Sr3EuRhO6(11-20) surface (R-3c, No. 167), terminated by 2 Sr over 2 O | DFT (r2SCAN) | surface energy: 0.96 J/m²